Calculated properties

According to TASK, Li₃VTe₄ (lithium vanadium telluride) (space group P4̄3m) has a calculated energy gap of 1.42 eV. According to r2SCAN+rVV10, CaCdCu₄O₆ (calcium cadmium copper oxide) (space group P2₁/m) has a calculated energy gap of 0.00 eV. At the evGW0@r2SCAN level, B-Ta2O5 (space group C2/c) (+2.25% uniaxial strain along [100], other dimensions held) shows a calculated energy gap of 4.69 eV. In experiments on Ta2O5 (phase not stated), the band gap is 4.0 eV (n-type). According to HSE06, the Rh-Pt compound RhPt₈ (space group I4/mmm) (+1.5% uniaxial strain along [001], other dimensions held) has a calculated energy gap of 0.00 eV. At the rVV10 level, C7H5As (space group Pc) shows a calculated energy gap of 2.04 eV. According to TASK, BeCd3TeSe3 (space group R3m) has a calculated energy gap of 2.30 eV. According to r2SCAN, ordered TiI₂.₅Br₀.₅ (space group Amm2) (+3% biaxial strain in the (001) plane) has a calculated energy gap of 0.53 eV. According to PBEsol, the Pt-Cd-In compound Pt₁₀CdIn (space group Cmmm) (-0.8% biaxial strain in the (001) plane) has a calculated energy gap of 0.00 eV. At the WC level, a sheet of InGaSSe (-0.75% biaxial strain in its plane) shows a calculated energy gap of 1.78 eV. At the evGW0@r2SCAN level, MgCN2 (space group R-3m) (-3% uniaxial strain along [0001]) shows a calculated energy gap of 6.55 eV. At the rVV10 level, C₆H₈N₂O₂ (space group P2₁/c) shows a calculated energy gap of 2.06 eV. At the PBEsol+DMFT level, NbMoAlC (niobium molybdenum aluminum carbide) (space group P3̄m1) shows a calculated energy gap of 0.00 eV.